{"formula": "C14H14N4O6", "sg": "P-1, No. 2", "case": "at 1.5 GPa", "xc": "r²SCAN+D3(BJ)", "distance from H to its farthest first-shell neighbor [angstrom]": 1.107, "volumetric strain [%]": -6.420}
{"formula": "C10H12N2O8S2", "sg": "P-1, No. 2", "xc": "HSE06+D3", "distance from H to its farthest first-shell neighbor [angstrom]": 1.081}
{"formula": "monoclinic benzene (C6H6)", "case": "at 1.5 GPa", "xc": "HSE06+D3", "distance from H to its farthest first-shell neighbor [angstrom]": 1.082}
{"formula": "GeH3Cl", "sg": "Cmc2_1, No. 36", "case": "+1% equibiaxial strain in (001)", "xc": "HSE06+D3", "distance from H to its farthest first-shell neighbor [angstrom]": 1.515, "strain along the (001) plane normal [%]": -0.654}
{"formula": "C6H4F8N2O6", "sg": "P-1, No. 2", "xc": "HSE06+D3", "distance from H to its farthest first-shell neighbor [angstrom]": 1.091}
{"formula": "C7H6ClNO4S", "sg": "P-1, No. 2", "xc": "rVV10", "distance from H to its farthest first-shell neighbor [angstrom]": 1.099}
{"formula": "C2H6Cd", "sg": "P21/c", "case": "at 4 GPa", "xc": "r²SCAN+D3(BJ)", "distance from H to its farthest first-shell neighbor [angstrom]": 1.090, "volumetric strain [%]": -18.52}
{"formula": "C24H16", "sg": "P2_1, No. 4", "case": "at 4 GPa", "xc": "rVV10", "distance from H to its farthest first-shell neighbor [angstrom]": 1.090, "volumetric strain [%]": -14.46}